First-principles data

When Cu6Fe2SnS8 (P-4m2) (+1.5% biaxial strain in the (001) plane) is calculated with r2SCAN (remark: not the ground state), the density of states within about 0.4 eV of the Fermi energy is 0.426 states/eV per atom, the spin polarization near the Fermi level is 25.53 %, the maximum site-projected spin moment is 3.281 Bohr magnetons, the E_strain is 2.317 meV per atom and the mean biaxial stress (tension positive) is 1.479 GPa.